Calculated properties

Task: estimate the RPBE on rescaled r2SCAN geometries result for the bound B–vacancy pair, with the vacancy on the N site, in tetragonal Ti2N in P4_2/mnm (B next to 6 Ti, including the vacancy's formation, B taken from B2H6 with release of H2, removed N referred to the pure element) (remark: not checked against measurements).
Answer: solution energy without ZPE correction 2.62 eV and dissolution energy with r2SCAN zero-point correction 2.30 eV

Q: What does r2SCAN+rVV10 give for a regular Hf-O bond near the interface of orthorhombic Hf0.5Zr0.5O2(100) on amorphous Al2O3 (0.0 Å into the amorphous Al2O3 from interface 1, total charge 0, reaction: among the atoms of Hf-O + H2, a step that breaks Hf-O and H-H and forms Zr-H, Al-H and O-H) (remark: one path at one site in one model; a more direct path may be much lower; more than one step, with one saddle converged; not checked against measurements)?
A: The energy barrier from the initial state to the transition state is 1.99 eV and the reverse energy barrier is 1.33 eV.

Task: estimate the r2SCAN+rVV10//rev-vdW-DF2 result for CCCC(CF)O on Al/Cu-terminated η2-CuAl(001) (axis setting b < c < a) (remark: the same calculation in rev-vdW-DF2 missed its lab check; the surface itself rearranges).
Answer: reaction energy of formation from gaseous CH4, H2O, HF and H2 10.24 eV

Task: estimate the HSE06-D3(BJ)//r2SCAN+rVV10 with a ωB97M-V cluster correction result for the reaction O-Zr(NEtMe)3* + H2S → O-Zr(NEtMe)2(SH)* + HNEtMe (co-reactant's ligand exchange; following O-H* + Zr(NEtMe)4 → O-Zr(NEtMe)3* + HNEtMe; the grafted Zr is bonded to one O and one OH of the surface) on (101) surface of α-cristobalite SiO2 with 4.9 Q³ silanols per nm² (1.63 nm² cell) (remark: r2SCAN+rVV10 missed its lab check on barriers).
Answer: ΔE‡ from an intermediate 0.71 eV, energy of the transition state with respect to the infinitely separated reactants -0.13 eV, reverse reaction barrier, measured from an intermediate 1.34 eV and effective activation barrier E_eff (maximum height of any state above any preceding state, desorption included) 1.23 eV

Q: What does one-shot HSE06 on r2SCAN+rVV10 orbitals and geometries give for an unsupported 6-cation-layer (010) slab cleaved from ferroelectric o-HfO2 (Pca21) (polar axis c, 1×2 cell, bare) (remark: not checked against measurements; it may have no barrier to the lower form; only metastable)?
A: The surface formation energy (mean of both faces) is 1.93 J m-2 and the E_rel (reference: bulk monoclinic P21/c) is 601.2 meV per cation.

Q: What does HSE06-D3(BJ)//r2SCAN+rVV10 with a ωB97M-V cluster correction give for the reaction Cl(g) + H* → HCl(g) (abstraction by a radical) at a surface Si atom on H-covered Si(111) (1.15 nm² cell) (remark: r2SCAN+rVV10 missed its lab check on barriers; a lower path may exist; a state is metallic, and so sensitive to the k-mesh; its electronic state is in doubt; other bonds change too; the surface has already gained unpaired spins)?
A: The activation energy from the adsorbed state is 1.02 eV.

Q: What does HSE06 on r2SCAN geometries give for Sn on Ga's site at the perfect basal screw dislocation in GaN in P63mc (Burgers vector 1/3⟨11-20⟩, line along ⟨11-20⟩, core structure: shuffle set, in the middle of a six-membered ring, one defect per 12.7 Å of line) (remark: the same calculation in r2SCAN missed its lab check in Si)?
A: The dislocation binding energy of the defect with charge +1, positive if attractive is 0.53 eV.

Q: What does r2SCAN+rVV10 give for Ru(EtCp)2 adsorbed on hydroxylated wurtzite ZnO(0001), with 5.6 bridging OH per nm² (coverage 0.92 per nm², intact) (remark: the slab has an unscreened polarization field)?
A: The d_min(Ru_ads···H_surf), nonbonded is 2.71 Å and the largest change in Ru–C bond distance upon adsorption is 0.028 Å.

Q: What does r2SCAN give for an In atom (bonded to 6 O; 3.43 Å from the defect) at an O vacancy holding one H (charge -1; as H on metal; the missing O was bonded to 2 In and 1 Ga; nearest metals In at 1.8 Å, In at 1.8 Å, Ga at 2.1 Å, In at 3.1 Å and Ga at 3.2 Å) in In-Ga-Zn oxide (amorphous, 4:2:3 metal atomic ratio) (remark: not checked against measurements; a learned potential made the glass; it may ionize in a larger cell; metals trap two of the electrons, and in HSE06 such forms are almost never as stable as charge +1; without the cell's charged background, about 0.2 eV higher per unit of positive charge; with the core hole its sign may differ)?
A: The In 1s binding energy shift without final-state effects, relative to the In average in the defect-free film is 0.01 eV and the In 1s binding energy shift in the initial-state approximation, relative to the same atom without the defect is 0.04 eV.

Task: estimate the r2SCAN+rVV10 result for an isolated Fe adatom on Ag(100).
Answer: energy change when the adatom swaps with a surface atom -0.315 eV

Task: estimate the HSE06 on r2SCAN geometries result for an O atom (bonded to 3 In and 1 Zn; 3.35 Å from the defect) at an O vacancy holding one H (charge -1; as H on metal; the missing O was bonded to 2 In and 2 Zn; nearest metals Zn at 1.9 Å, In at 1.9 Å, Zn at 2.1 Å, In at 2.4 Å and Zn at 2.7 Å) in amorphous In-Zn-O with In:Zn = 1:3 (remark: such values missed their lab check; a learned potential made the glass; it may ionize in a larger cell; metals trap two of the electrons, and in HSE06 such forms are almost never as stable as charge +1; the sign means little, as η is near 1).
Answer: electric quadrupole coupling constant C_Q of the O-17 nucleus -3.95 MHz

Q: What does r2SCAN give for an O atom (neighbours Ga at 1.89 Å (which has 4 O), Ga at 1.93 Å (3 O), Zn at 2.02 Å (5 O), In at 2.35 Å (5 O); 2.51 Å from the defect) at an O vacancy holding one H (charge +1; as H on metal; the missing O was bonded to 2 In, 1 Ga and 1 Zn; nearest metals Ga at 1.9 Å, Zn at 2.1 Å, In at 2.3 Å, In at 2.7 Å and In at 3.2 Å) in In-Ga-Zn oxide (amorphous, 3:2:1 metal atomic ratio) (remark: not checked against measurements; a learned potential made the glass; without the cell's charged background, about 0.2 eV higher per unit of positive charge; with the core hole its sign may differ)?
A: The O 1s binding energy shift without final-state effects, relative to the O average in the defect-free film is 0.45 eV and the O 1s binding energy shift in the initial-state approximation, relative to the same atom without the defect is 0.36 eV.

Task: estimate the binary-encounter-Bethe (BEB) theory on Hartree-Fock orbitals with an ωB97M-V threshold result for gaseous P(iPr)3 (name: triisopropylphosphine) (remark: not checked against measurements).
Answer: ionization rate constant K_iz for Maxwellian electrons at T_e = 2 eV 8.6e-16 m³/s, ionization rate constant K_iz for Maxwellian electrons at T_e = 3 eV 5.9e-15 m³/s, ionization rate constant K_iz for Maxwellian electrons at T_e = 5 eV 3.6e-14 m³/s and ionization rate constant K_iz for Maxwellian electrons at T_e = 10 eV 1.9e-13 m³/s

Task: estimate the r2SCAN+rVV10 result for the reaction O-H* + Ta(NMe2)5 → O-Ta(NMe2)4* + HNMe2 (first ligand exchange) on hydroxylated β-Ga2O3(010) with a terminal-OH coverage of 5.8 per nm² and a bridging-OH coverage of 5.8 per nm² (1.37 nm² cell).
Answer: ZPE contribution to the surface reaction barrier E_a, referenced to the adsorbed reactant -0.08 eV, ΔZPE of the transition state relative to the separated reactants -0.08 eV and zero-point vibrational energy (ZPVE) correction to the adsorption energy of the reactant before it reacts 0.00 eV

Q: What does RPBE give for an isolated Ir adatom on Au(111) under 3% biaxial compressive strain (remark: the same calculation in r2SCAN+rVV10 missed its lab check on metal adatoms; functionals disagree on its spin)?
A: The adsorption energy relative to the free atom (negative = bound) is -3.063 eV.

Q: What does rev-vdW-DF2 give for the transition state for diffusion of O into the N-terminated ε-TaN(10-11) surface (the most weakly bound atom of an adsorbed layer of 4.8 O atoms/nm² (4 per cell), with the others left on the surface, between its most stable site up to 2.15 Å deep and that 2.15 to 4.3 Å deep) (remark: the saddle leads to a state with a displaced host atom)?
A: The O vibrational frequency (lower of two transverse modes, frozen lattice) is 655 cm^-1 and the higher frequency of the two O modes orthogonal to the reaction coordinate in a rigid host is 754 cm^-1.